{"compound": "gallium zinc oxide (amorphous, 5 Ga per 1 Zn)", "system": "Ga atom (bonded to 4 O at 1.80 to 1.88 Å), quenched sample no. 6, free of defects", "method": "HSE06 on r2SCAN geometries", "remark": "such values missed their lab check; a learned potential made the glass", "⁷¹Ga NMR quadrupolar coupling parameter C_Q [MHz]": -12.3}
{"compound": "amorphous mixed oxide of indium, gallium and zinc in the atomic proportions 2:3:1", "system": "Ga atom (bonded to 5 O; 3.67 Å from the defect) at interstitial H (charge -1; as H on metal; nearest metals In at 1.7 Å, In at 3.0 Å, Ga at 3.1 Å, Ga at 3.3 Å and Ga at 3.6 Å)", "method": "HSE06 on r2SCAN geometries", "remark": "such values missed their lab check; a learned potential made the glass; usually not the lowest form at this charge; the sign means little, as η is near 1", "⁷¹Ga NMR quadrupolar coupling parameter C_Q [MHz]": 10.8}
{"compound": "amorphous mixed oxide of indium, gallium and zinc in the atomic proportions 3:2:1", "system": "Ga atom (with a share of the trapped electrons; neighbours O at 1.88, 1.92, 1.93 and 2.19 Å; nearest metal In at 2.85 Å; 1.76 Å from the defect) at an O vacancy holding one H (charge -1; as H on metal; the missing O was bonded to 1 In, 1 Ga and 1 Zn; nearest metals In at 1.7 Å, Ga at 1.8 Å, Ga at 2.7 Å, Ga at 3.1 Å and In at 3.7 Å)", "method": "HSE06 on r2SCAN geometries", "remark": "such values missed their lab check; a learned potential made the glass; metals trap two of the electrons, and in HSE06 such forms are almost never as stable as charge +1; includes a lasting rearrangement of the glass", "⁷¹Ga NMR quadrupolar coupling parameter C_Q [MHz]": 6.2, "EFG asymmetry parameter η": 0.60}
{"compound": "am-Ga2O3", "system": "Ga atom (bonded to 4 O at 1.83 to 1.90 Å), quenched sample no. 6, free of defects", "method": "DFT-r2SCAN", "remark": "such values missed their lab check; a learned potential made the glass", "⁷¹Ga NMR quadrupolar coupling parameter C_Q [MHz]": 15.8, "EFG asymmetry parameter η": 0.76}
{"compound": "amorphous In-Ga-Zn oxide (In:Ga:Zn = 4:1:1)", "system": "Ga atom (bonded to 4 O at 1.82 to 1.87 Å) (the highest in coupling of 3 such), defect-free, quenched sample 5", "method": "DFT-r2SCAN", "remark": "such values missed their lab check; a learned potential made the glass; the sign means little, as η is near 1", "⁷¹Ga NMR quadrupolar coupling parameter C_Q [MHz]": 10.9, "EFG asymmetry parameter η": 0.99}
{"compound": "indium gallium oxide (amorphous, 1 In per 1 Ga)", "system": "Ga atom (bonded to 4 O; 2.65 Å from the defect) at interstitial H (charge -1; as H on metal; nearest metals Ga at 1.7 Å, In at 1.8 Å, Ga at 2.7 Å, In at 3.1 Å and Ga at 3.3 Å)", "method": "DFT-r2SCAN", "remark": "such values missed their lab check; a learned potential made the glass; usually not the lowest form at this charge; includes a lasting rearrangement of the glass", "⁷¹Ga NMR quadrupolar coupling parameter C_Q [MHz]": -19.2, "EFG asymmetry parameter η": 0.22}
{"compound": "amorphous mixed oxide of indium, gallium and zinc in the atomic proportions 1:4:1", "system": "Ga atom (bonded to 5 O; to 4 O without the defect; 3.88 Å from the defect) at an O vacancy holding two H (charge 0; as two H on metals; the missing O was bonded to 3 Ga; nearest metals Ga at 2.1 Å, Ga at 2.3 Å, Ga at 2.9 Å, Zn at 3.0 Å and Ga at 3.2 Å)", "method": "HSE06 on r2SCAN geometries", "remark": "such values missed their lab check; a learned potential made the glass; includes a lasting rearrangement of the glass", "⁷¹Ga NMR quadrupolar coupling parameter C_Q [MHz]": -17.9}
{"compound": "amorphous mixed oxide of indium, gallium and zinc in the atomic proportions 2:1:3", "system": "Ga atom (bonded to 4 O; 3.73 Å from the defect) at an O vacancy (charge +2; the missing O was bonded to 2 In and 1 Zn; nearest metals In at 2.3 Å, In at 2.5 Å, Zn at 2.8 Å, Ga at 2.9 Å and Ga at 3.0 Å)", "method": "DFT-r2SCAN", "remark": "such values missed their lab check; a learned potential made the glass", "⁷¹Ga NMR quadrupolar coupling parameter C_Q [MHz]": -13.7, "EFG asymmetry parameter η": 0.46}
{"compound": "gallium zinc oxide (amorphous, 2 Ga per 1 Zn)", "system": "Ga atom (bonded to 4 O at 1.80 to 1.89 Å) (the higher in coupling of 2 such), quenched sample no. 3, free of defects", "method": "DFT-r2SCAN", "remark": "such values missed their lab check; a learned potential made the glass", "⁷¹Ga NMR quadrupolar coupling parameter C_Q [MHz]": -15.8, "EFG asymmetry parameter η": 0.47}
{"compound": "amorphous mixed oxide of indium, gallium and zinc in the atomic proportions 1:2:1", "system": "Ga atom (bonded to 4 O; 3.38 Å from the defect) at an O vacancy holding one H (charge -1; as H on metal; the missing O was bonded to 1 In, 1 Ga and 1 Zn; nearest metals Zn at 1.7 Å, Ga at 1.9 Å, In at 2.6 Å, Ga at 3.0 Å and Ga at 3.4 Å)", "method": "DFT-r2SCAN", "remark": "such values missed their lab check; a learned potential made the glass; it may ionize in a larger cell; metals trap two of the electrons, and in HSE06 such forms are almost never as stable as charge +1", "⁷¹Ga NMR quadrupolar coupling parameter C_Q [MHz]": 11.6, "EFG asymmetry parameter η": 0.70}
{"compound": "indium gallium oxide (amorphous, 1 In per 5 Ga)", "system": "Ga atom (bonded to 5 O at 1.87 to 1.96 Å), quenched sample no. 3, free of defects", "method": "HSE06 on r2SCAN geometries", "remark": "such values missed their lab check; a learned potential made the glass", "⁷¹Ga NMR quadrupolar coupling parameter C_Q [MHz]": -17.5}
{"compound": "gallium zinc oxide (amorphous, 1 Ga per 1 Zn)", "system": "Ga atom (with a share of the trapped electrons; neighbours O at 1.83, 1.92 and 1.94 Å; nearest metal Zn at 2.35 Å; 3.32 Å from the defect) at interstitial H (charge -1; as a hydroxyl; nearest metals Zn at 2.5 Å, Ga at 2.6 Å, Ga at 2.6 Å, Zn at 2.7 Å and Zn at 2.9 Å)", "method": "HSE06 on r2SCAN geometries", "remark": "such values missed their lab check; a learned potential made the glass; metals trap two of the electrons", "⁷¹Ga NMR quadrupolar coupling parameter C_Q [MHz]": -34.1, "EFG asymmetry parameter η": 0.14}
{"compound": "indium gallium oxide (amorphous, 2 In per 1 Ga)", "system": "Ga atom (neighbours O at 1.88, 1.94, 1.98 and 2.04 Å; H at 1.67 Å; nearest metal In at 3.17 Å; 1.67 Å from the defect) at an O vacancy holding one H (charge -1; as H on metal; the missing O was bonded to 3 In and 1 Ga; nearest metals In at 1.9 Å, Ga at 2.1 Å, In at 2.1 Å, In at 2.6 Å and In at 3.3 Å)", "method": "LAK on r2SCAN geometries", "remark": "such values missed their lab check; a learned potential made the glass; the structure isn't a minimum in HSE06; it may ionize in a larger cell; metals trap two of the electrons, and in HSE06 such forms are almost never as stable as charge +1; the sign means little, as η is near 1", "⁷¹Ga NMR quadrupolar coupling parameter C_Q [MHz]": 22.2, "EFG asymmetry parameter η": 0.91}
{"compound": "gallium zinc oxide (amorphous, 1 Ga per 2 Zn)", "system": "Ga atom (bonded to 4 O at 1.79 to 1.89 Å), quenched sample no. 6, free of defects", "method": "DFT-r2SCAN", "remark": "such values missed their lab check; a learned potential made the glass; the sign means little, as η is near 1", "⁷¹Ga NMR quadrupolar coupling parameter C_Q [MHz]": -18.2, "EFG asymmetry parameter η": 0.92}
{"compound": "indium gallium oxide (amorphous, 1 In per 2 Ga)", "system": "Ga atom (bonded to 5 O; 3.15 Å from the defect) at an O vacancy holding one H (charge -1; as H on metal; the missing O was bonded to 1 In and 2 Ga; nearest metals Ga at 1.6 Å, In at 1.7 Å, Ga at 2.1 Å, Ga at 3.2 Å and Ga at 3.8 Å)", "method": "LAK on r2SCAN geometries", "remark": "such values missed their lab check; a learned potential made the glass; metals trap two of the electrons, and in HSE06 such forms are almost never as stable as charge +1; the sign means little, as η is near 1", "⁷¹Ga NMR quadrupolar coupling parameter C_Q [MHz]": 13.3}
{"compound": "amorphous mixed oxide of indium, gallium and zinc in the atomic proportions 2:1:2", "system": "Ga atom (bonded to 4 O; 3.43 Å from the defect) at an O vacancy with one H 2.2 Å away (charge -1; as H on metal; the missing O was bonded to 2 In and 1 Zn; the metals nearest to the vacant site are Zn at 1.7 Å, In at 2.0 Å, In at 2.4 Å, Zn at 2.9 Å and Ga at 3.5 Å)", "method": "LAK on r2SCAN geometries", "remark": "such values missed their lab check; a learned potential made the glass; metals trap two of the electrons, and in HSE06 such forms are almost never as stable as charge +1", "⁷¹Ga NMR quadrupolar coupling parameter C_Q [MHz]": 14.8}
{"compound": "amorphous InGaZnO4 quenched at 3 K/ps", "system": "Ga atom (bonded to 5 O; to 4 O without the defect; 3.79 Å from the defect) at an O vacancy holding two H (charge +2; as one H on metal and a hydroxyl; the missing O was bonded to 2 In and 2 Zn; nearest metals In at 2.1 Å, In at 2.1 Å, Zn at 2.2 Å, Zn at 2.5 Å and Ga at 3.4 Å)", "method": "DFT-r2SCAN", "remark": "such values missed their lab check; a learned potential made the glass", "⁷¹Ga NMR quadrupolar coupling parameter C_Q [MHz]": 26.0, "EFG asymmetry parameter η": 0.88}
{"compound": "amorphous mixed oxide of indium, gallium and zinc in the atomic proportions 3:1:2", "system": "Ga atom (bonded to 4 O; 3.68 Å from the defect) at an O vacancy (charge 0; the missing O was bonded to 1 In and 2 Zn; nearest metals Zn at 1.7 Å, Zn at 1.8 Å, In at 1.8 Å, In at 3.2 Å and Ga at 3.5 Å)", "method": "LAK on r2SCAN geometries", "remark": "such values missed their lab check; a learned potential made the glass", "⁷¹Ga NMR quadrupolar coupling parameter C_Q [MHz]": 9.9}
{"compound": "gallium zinc oxide (amorphous, 1 Ga per 5 Zn)", "system": "Ga atom (bonded to 4 O; 3.54 Å from the defect) at an O vacancy (charge +2; the missing O was bonded to 4 Zn; nearest metals Zn at 2.0 Å, Zn at 2.2 Å, Zn at 2.6 Å, Zn at 2.9 Å and Zn at 3.3 Å)", "method": "LAK on r2SCAN geometries", "remark": "such values missed their lab check; a learned potential made the glass", "⁷¹Ga NMR quadrupolar coupling parameter C_Q [MHz]": -15.1}
{"compound": "amorphous mixed oxide of indium, gallium and zinc in the atomic proportions 4:2:3", "system": "Ga atom (bonded to 4 O; 3.04 Å from the defect) at an O vacancy with one H 2.2 Å away (charge -1; as H on metal; the missing O was bonded to 1 In, 1 Ga and 2 Zn; the metals nearest to the vacant site are Zn at 1.4 Å, Ga at 1.5 Å, Zn at 2.0 Å, In at 2.4 Å and Zn at 3.4 Å)", "method": "HSE06 on r2SCAN geometries", "remark": "such values missed their lab check; a learned potential made the glass; it may ionize in a larger cell; metals trap two of the electrons, and in HSE06 such forms are almost never as stable as charge +1", "⁷¹Ga NMR quadrupolar coupling parameter C_Q [MHz]": -17.2}
{"compound": "amorphous mixed oxide of indium, gallium and zinc in the atomic proportions 3:1:1", "system": "Ga atom (bonded to 4 O; 3.23 Å from the defect) at an O vacancy holding one H (charge -1; as H on metal; the missing O was bonded to 2 In and 2 Zn; nearest metals Zn at 1.7 Å, Zn at 1.9 Å, In at 2.4 Å, Zn at 2.5 Å and Ga at 3.2 Å)", "method": "HSE06 on r2SCAN geometries", "remark": "such values missed their lab check; a learned potential made the glass; it may ionize in a larger cell; metals trap two of the electrons, and in HSE06 such forms are almost never as stable as charge +1; includes a lasting rearrangement of the glass", "⁷¹Ga NMR quadrupolar coupling parameter C_Q [MHz]": 17.5}
{"compound": "amorphous mixed oxide of indium, gallium and zinc in the atomic proportions 5:1:3", "system": "Ga atom (with a share of the trapped electrons; neighbours O at 1.84, 1.92 and 1.98 Å; nearest metal In at 2.86 Å; 1.84 Å from the defect) at an O vacancy holding one H (charge -1; as H on metal; the missing O was bonded to 2 In, 1 Ga and 1 Zn; nearest metals Ga at 1.8 Å, In at 2.1 Å, In at 2.2 Å, Zn at 2.2 Å and In at 3.5 Å)", "method": "LAK on r2SCAN geometries", "remark": "such values missed their lab check; a learned potential made the glass; it may ionize in a larger cell; metals trap two of the electrons, and in HSE06 such forms are almost never as stable as charge +1", "⁷¹Ga NMR quadrupolar coupling parameter C_Q [MHz]": -19.2, "EFG asymmetry parameter η": 0.75}